Simulation summary

PBEsol on r²SCAN+rVV10 geometries gives a freestanding (010)-oriented Hf$_{0.5}$Zr$_{0.5}$O$_2$ thin film 8 cation layers thick, cut from the ferroelectric orthorhombic Pca2_1 phase (P$_s$ along c, interleaved Hf and Zr atomic layers, double-sided H$_2$O adsorption, 2 per side per 27 Å² cell) (remark: not checked against measurements) a relative energy ΔE taking the bulk m-phase (P21/c) and isolated H$_2$O at 0 K as zero of 16.4 meV per cation.